First-principles data

Formula	Symmetry	Case	Theory	Seebeck coefficient without doping at 300 K [μV/K]
CdGa$_{6}$GeAs$_{8}$	F-43m	temperature: 300	a constant relaxation time in r2SCAN with spin-orbit coupling	-30
Na$_{2}$Hg$_{2}$Te$_{3}$	R-3m	temperature: 300	a constant relaxation time in r2SCAN with spin-orbit coupling	-82